[DFT (PBEsol)] Cu (space group Fm-3m, cubic), lead as a solute on the (111) face, lead coverage of one atom per 7.6 Å of step, on unreconstructed vicinal (332) with terraces of width 11.7 Å and close-packed B steps exposing triangular microfacets (remark: the same calculation in r2SCAN+rVV10 missed its lab check; sensitive to the k-mesh): binding energy to the step (from its best terrace site to its best step site, positive if it gathers at steps) = 0.37 eV, change in the step energy per length (on moving the Pb from the terrace to the step) = -49 meV/Å, log10 of the ratio of its best step site's occupancy to its best terrace site's (dilute Boltzmann estimate at 25 °C) = 6.3, log10 of the ratio of its best step site's occupancy to its best terrace site's (dilute Boltzmann estimate at 200 °C) = 4.0, log10 of the ratio of its best step site's occupancy to its best terrace site's (dilute Boltzmann estimate at 400 °C) = 2.8